Simulation summary

[harmonic transition-state theory on rev-vdW-DF2] bond scission in HCOOH* to give HCO* and OH* on Ir(111) with a pre-existing CO adlayer of density 7.8 nm⁻², periodic surface cell of 1.03 square nanometres (remark: this method missed its lab check on clean surfaces' barriers; the layer rearranges into a higher form than its reference, and a lower one may exist; any barrier to entering the layer is left out): log10 of the reaction probability per collision from the gas (300 °C, if the layer doesn't block it) = -6.6
[DFT-r2SCAN] InP (F-43m) with F on 3.12% of the P sites (6.1×10²⁰ cm⁻³), periodic array of neutral dopants, at the undoped r2SCAN+rVV10 lattice, site symmetry mm2, no spin-orbit coupling (remark: not checked against measurements): computed band gap of the undoped host = 1.083 eV
[PBEsol on HSE06 geometries] β-trisilicon tetranitride, C-Si pair (C_N–Si_N), charge +1, spin 1/2, on the N site with 3 Si at a mean 1.73 Å and the N site with 3 Si at a mean 1.73 Å, about C1 symmetry, nucleus: N with 3 Si at 1.69 to 1.75 Å, 3.04 Å from the atom with the most spin (remark: this charge is never the stable one): isotropic ¹⁴N hyperfine coupling a = 16.1 MHz, axial ¹⁴N hyperfine coupling b (A∥ = a + 2b) = 4.65 MHz, quadrupole coupling eQVzz/h of ¹⁴N = -1.61 MHz, net spin on the atom (in its Voronoi cell) = 0.090 electrons
[DD-RSH-CAM] tetragonal germanium oxide, Pd in an interstitial position: distance from the Pd atom to its nearest neighbour, O (charge +4) = 1.87 Å, distance from the Pd atom to its nearest neighbour, O (charge +3) = 1.87 Å, distance from the Pd atom to its nearest neighbour, O (charge +2) = 1.88 Å, distance from the Pd atom to its nearest neighbour, O (charge +1) = 1.95 Å, distance from the Pd atom to its nearest neighbour, O (charge 0) = 1.98 Å
[HSE06 ΔSCF on r2SCAN+rVV10 geometries] bare GaN(10-10), I atom (in H2ISi; bonded to Si, and to Ga of the surface) of reacted SiH2I2 (split into H2ISi (on Ga and N) and I (on Ga)), coverage 1.01 per nm² (remark: its lab check passed, but had no case like this; other products may be lower): core-level I 3d5/2 binding energy (from the vacuum level of the adsorbate-free surface, calibrated to one measured line) = 625.50 eV
[HISS] BN in F-43m, vanadium (V, which isn't a vacancy) on B's site, net spin 0 μB at charge +2 and 1 μB at charge +1 (remark: such values missed their lab check): emission width at 0 K (electron capture at charge +2) = 0.66 eV
[PBEsol on r2SCAN geometries] Ru2Al3 in I4/mmm, tetragonal, Pt at the Ru position (remark: not checked against measurements): solution energy (against bulk Pt and bulk Ru) = -0.96 eV
[r2SCAN+rVV10//rev-vdW-DF2] H loss from adsorbed SiH4 to give SiH3* and H* on the Co/Si termination of CoSi(100) after preadsorption of 4.3 PF3/nm², periodic surface cell of 1.17 square nanometres (remark: the same calculation in rev-vdW-DF2 missed its lab check on clean surfaces' barriers; the slab's lower magnetic state isn't used; the clean surface's value is doubtful): energy of the transition state less that on the clean surface, both relative to the gas = 0.04 eV
[TASK on r2SCAN geometries] vanadium-doped β-Ga2O3 (C2/m) at a doping level of 6.3×10²⁰ cm⁻³ (1.67% of the gallium sites), ordered array of neutral impurities, 6 nearest-neighbor O, pure host's r2SCAN lattice, spin-orbit coupling neglected (remark: not checked against measurements; one dopant per cell can't show mixed charge states): number of free carriers per dopant in the host's bands = 0.00
[DFT-PBEsol] a single W adatom on Ta(110) with Ir in a quarter of its top layer (remark: the same calculation in r2SCAN+rVV10 missed its lab check on metal adatoms; the added element's arrangement is assumed): adsorption energy from the free atom (negative if bound) = -7.366 eV
[LAK ΔSCF on r2SCAN geometries] amorphous InGaZnO_x (In/Ga/Zn molar ratio 5/1/6), O atom (neighbours Zn at 1.95 Å (which has 4 O), Zn at 1.98 Å (4 O), In at 2.13 Å (5 O), Zn at 2.21 Å (4 O); 2.35 Å from the defect) at an O vacancy (charge +2; the missing O was bonded to 2 In and 2 Zn; nearest metals In at 2.2 Å, Zn at 2.5 Å, Zn at 2.5 Å, Zn at 2.9 Å and Zn at 3.2 Å) (remark: not checked against measurements; a learned potential made the glass; includes a lasting rearrangement of the glass; without the cell's charged background, about 0.2 eV higher per unit of positive charge): core-level O 1s binding-energy shift (relative to its element's mean in the defect-free film) = 0.91 eV
[RPBE//rev-vdW-DF2] IrCl(CO)3* → IrCl(CO)2* + CO* over IrAl(110) terminated by Al and Ir, CH3CH(CH2)CH3 precoverage 2.0 nm⁻², periodic surface cell of 1.02 square nanometres (remark: further bonds break past the saddle): energy of the transition state relative to the gas-phase reactant = -1.06 eV